Computed values

filled skutterudite SrFe4Sb12 | DFT (r2SCAN) | atomic volume 23.1 Å³/atom
LuCoGeH2 [P-6m2, No. 187] | r²SCAN+rVV10 | ΔE_f -0.50 eV per atom
RbNa2Zn3As3 [P6_3/mcm, No. 193] | DFT (r2SCAN) | ΔE_f -0.52 eV per atom
Hf4RuOs3 [I4/mmm] | DFT (r2SCAN) | magnetic moment per atom 0.00 μB/atom
SiH3Cl [Cmc21] | HSE06+D3 | magnetic moment per atom 0.00 μB/atom
NbSeSCl2 [P-1] | vdW-DF3-opt2 | atomic volume 22.7 Å³/atom
CrSbO4 [Cmmm] | r²SCAN+rVV10 | highest magnetic moment on any atom 2.40 μB | saturation magnetic polarisation J_s 0.00 T | energy change from FM to the most stable non-FM ordering -5 meV per magnetic atom
La2Pt2Sb [P4/mbm, No. 127] | DFT (r2SCAN) | magnetic moment per atom 0.00 μB/atom
Ta2MnCo5B2 [P4/mbm] | DFT (PBE) | ΔE_f -0.39 eV per atom
NiHg2 [P4/mmm, No. 123] | DFT (r2SCAN) | atomic volume 19.4 Å³/atom
CuFe5O8 [F-43m, No. 216] | DFT (r2SCAN) | atomic volume 10.6 Å³/atom
RuI2F4 [C2/m, No. 12] | r²SCAN+rVV10 | magnetic moment per atom 0.00 μB/atom